Computed values

When Pt migration by the vacancy mechanism in ScAl in Pm-3m (on Al's site, paired with a vacancy of Al, rich limits set by the pure elements or spontaneous vacancies, ignoring other compounds) is calculated with PBEsol on r2SCAN geometries (remark: the same calculation in r2SCAN missed its lab check; the whole cell distorts, so it may depend on the cell's size; an upper bound; diffusion in real samples may be far faster), the activation energy for diffusion including vacancy formation in the scandium-rich limit is 2.93 eV and the activation energy for diffusion including vacancy formation in the aluminum-rich limit is 3.86 eV.